Crystal	Space group	Case	Method	Remark	Result
Ru(C2H4)Cp(CO)2 adsorbed on Ru(0001)	-	-	rev-vdW-DF2	this method missed its lab check	formation energy (against Ru(s), CH4(g), H2O(g) and H2(g)) 7.47 eV
quartz (SiO₂)	P3₂21, No. 154	Mgᵢ defect, in the lowest-energy configuration along its migration path	r2SCAN	not checked against measurements	relaxation volume (charge +2, Fermi level at the valence band top) 3.2 Å³; relaxation volume (charge +2, Fermi level at the conduction band bottom) 33.0 Å³
LaRu₂Si₂	I4/mmm, No. 139	cell and coordinates from the r²SCAN meta-GGA	HSE06	-	product ρλ of resistivity and mean free path (constant mean free path, along a) 26.3 ×10⁻¹⁶ Ω m²; product ρλ of resistivity and mean free path (constant mean free path, along c) 10.6 ×10⁻¹⁶ Ω m²; product ρλ of resistivity and mean free path (constant mean free path, from the conductivity's mean over directions) 17.6 ×10⁻¹⁶ Ω m²
H-covered silicon (001) surface with 2×1 periodicity, apart from the reaction site, containing one subsurface As atom just under the reaction site	-	reaction Cl* + H* → HCl(g) (recombinative desorption) at the two atoms of one dimer (Si-Cl and Si-H), A = 2.36 nm² per surface cell	r²SCAN+rVV10	-	Cl-H distance at the transition state (a bond that the reaction forms) 1.62 Å; Si-H distance at the transition state (a bond that the reaction breaks) 1.72 Å; Si-Cl distance at the transition state (a bond that the reaction breaks) 3.37 Å; lower bound on the transition state's imaginary frequency 608 cm-1
baddeleyite-type HfO₂	-	Hg_Hf defect, lowest formation energy configuration for each q	HSE06	the supercell may bias an open shell's anisotropy; a charge isn't stable at this strain; not checked against measurements	transition level above the valence band top at a hydrostatic volume change of +1.5% (-1/-2) 1.382 eV; transition level above the valence band top at +2% biaxial strain in the (001) plane (-1/-2) 1.330 eV
Ta3N5	Cmcm	Sn on Ta's site, on the 8f site with 6 N neighbours at a mean 2.09 Å	r2SCAN	-	Bader charge of the Sn atom (defect charge +3) 2.29 e; Bader charge of the Sn atom (defect charge -1) 2.31 e
unsupported MgO(100) film (NaCl structure, Fm-3m, 8 cation layers)	-	2×2 cell, with 1 × (3 O replaced by 2 N) on each face per 35 Å² cell	r²SCAN+rVV10	not checked against measurements	mean cation Bader charge in cation layer 1 (counted from the surface, mean of both faces) 1.61 e; mean cation Bader charge in cation layer 2 (counted from the surface, mean of both faces) 1.66 e; mean cation Bader charge in cation layer 3 (counted from the surface, mean of both faces) 1.67 e; mean cation Bader charge in cation layer 4 (counted from the surface, mean of both faces) 1.67 e
a-Si₃N₄ slab terminated by NH₂ (4.3 nm⁻²) and NH (4.3 nm⁻²)	-	reaction C3H8Cl2NSi* + H* → C3H9Cl2NSi at a full inhibitor layer of trichloro(propyl)silane (bound by Si(nPr)Cl3 + H* → SiC3H7Cl2* + HCl; 2.6 per nm²), A = 1.16 nm² per cell	transition-state theory on optB88-vdW//r²SCAN+rVV10	r2SCAN+rVV10 missed its lab check on layers' densities and losses; its edge-sharing tetrahedra may be unusually reactive; one patch of a glass that a learned potential made; other bonds change too; the loss may only thin the layer; the slab has a lower form	log10 of the net rate per site in s⁻¹, ignoring competing reactions (150 °C) -18.3; log10 of the net rate per site in s⁻¹, ignoring competing reactions (250 °C) -12.2; log10 of the net rate per site in s⁻¹, ignoring competing reactions (350 °C) -8.0; log10 of the net rate per site in s⁻¹, ignoring competing reactions (450 °C) -5.1